Computed values

[TM] Ba4SSe3 in Cmmm: formation energy = -2.17 eV atom⁻¹
[DFT (LDA)] Mg6PbO8 in Fm-3m: cell volume per atom = 10.3 A^3/atom
[rev-vdW-DF2] PdSiSe3 in C2/m, no. 12, uniaxial strain ε = +1% along [100]: directional harmonic mean hole mass ⟨1/m_h*⟩⁻¹ = 1.342 m₀, E_strained − E_unstrained = 0.158 meV/atom, uniaxial stress (tension positive) = 0.238 GPa
[mBEEF] TaNi3 in Pmmn, no. 59, uniaxial strain ε = +2% along [100]: electronic density of states near the Fermi level (within about 0.2 eV) = 0.598 states/eV per atom